Simulation summary

Formula & Symmetry & Case & Functional & Remark & Result \\
\hline
InGaTe2 & P-3m1 & sheet, 3 layers & HISS & - & calculated minimum vertical band gap 1.723 eV \\
MgHfN2 & R-3m & - & DFT-HSE06 & - & calculated band-gap energy 2.2 eV \\
tetragonal Ag1 Ba4 In1 & P4/mmm & cadmium at the silver position, 1 of 4 replaced & DFT-HSE06 & - & energy of substitution -0.3 eV \\
CaIr4Si2 & P42/mnm & - & PET-OMat-S (machine-learned potential) & - & Hill shear modulus 73.30 GPa; Young's modulus E in the Hill approximation 195.3 GPa; elastic modulus C11 257.5 GPa; elastic modulus C12 174.5 GPa; elastic modulus C13 140.6 GPa; elastic modulus C33 317.8 GPa \\
rhombohedral ordered InP0.6As0.4 & R-3m & - & DFT-PBEsol & - & bulk modulus B_0 79 GPa \\
tetragonal C3 Hf2 Nb1 & I4/mmm & (001) slab, thickness t = 20.4 Å & DFT-HSE06 & - & calculated band-gap energy 0.0 eV \\
SrMgNiGa & R3m & Ba substituting for Sr, 1 in 8 & GAM & - & density of states N(E) averaged over approximately E_F ± 0.4 eV 0.685 states/eV per atom \\
orthorhombic Au1 Ga1 Zr1 & Pnma & (001) slab, thickness t = 11.8 Å & DFT-HSE06 & doubtful: it includes the strain energy of another functional's geometry & surface energy γ 2.1 J/m² \\
cubic F6 Ga1 Y1 & Fm-3m & neutral yttrium vacancy, 32-site supercell, all Δμ = 0 relative to the elemental phases & DFT (LDA) & doubtful: it includes the strain energy of another functional's geometry & E_form 21.4 eV \\
cubic stannic oxide (SnO2) & Fd-3m & (001) slab, thickness t = 9.0 Å & DFT-r2SCAN & - & surface energy γ 1.0 J/m² \\
SrMg6Au4 & P-6m2 & neutral Mg vacancy (12-fold site), 33-atom cell & DFT-r2SCAN & - & average outward displacement of the defect's nearest neighbors -0.027 Å; maximum host-atom displacement Δr_max 0.186 Å \\
tetragonal Rh3 Sn1 & I4/mmm & (100) slab, thickness t = 4.0 Å & WC & - & electron work function 4.6 eV \\
cubic Ba2 O6 Sn1 Ti1 & Fm-3m & potassium at the barium position, 1 of 8 replaced & DFT-r2SCAN & - & energy of substitution 4.7 eV \\
hP12-tungsten diboride & - & tantalum at the tungsten position, 1 of 16 replaced & DFT-HSE06 & - & density of states N(E) averaged over approximately E_F ± 0.4 eV 0.215 states/eV per atom \\
MgCd2STe2 & P3m1 & (11-20) surface, 6.6 Å film & HSEsol & doubtful: it includes the strain energy of another functional's geometry & surface energy γ 0.3 J/m² \\
tetragonal Ba1 In1 P1 & P4/nmm & (110) slab, thickness t = 9.6 Å & r2SCAN+SOC & - & density of states N(E) averaged over approximately E_F ± 0.2 eV 0.243 states/eV per atom \\